DFT results

Within PBE, the (1 1 0) facet of zinc-blende HgTe (film 7.1 angstroms in thickness) is found to have an electron affinity of 4.22 eV. Experimentally, HgTe (F-43m) has an electron affinity of 5.5 eV.
A neutral tantalum vacancy defect in cubic TaKO3 (35-atom host supercell) was studied in PBEsol, where its net spin moment of the cell equals 4.999 μB and its largest spin moment on one atom equals 0.400 μB.
Within r²SCAN, a neutral monovacancy in alpha-Ti (vs. pure elements, 36 atoms/cell) is found to have a formation energy of 2.35 eV. As measured, Ti (P63/mmc) has a vacancy formation energy of 1.27 eV.
Bi2Te3-type In2Te3 was studied in PBE+D3, where its density of states within about 0.4 eV of the Fermi level equals 0.338 states/eV per atom.